Simulation summary

When the asymmetric tilt GB with tilt axis [110], misorientation angle 12.7° and boundary planes (-6 6 7) and (-7 7 5) in CsCl-type NiAl is calculated with RPBE (remark: not checked against measurements), the grain boundary energy is 0.96 J/m².
We ran r2SCAN on the Σ9 (552)/(-1-12)[1-10] asymmetric tilt grain boundary in bcc Ta (remark: this method missed its lab check; may depend on the cell's size) and found that its grain boundary energy is 1.338 J/m² and its excess volume normalized by grain boundary area is 0.22 angstrom.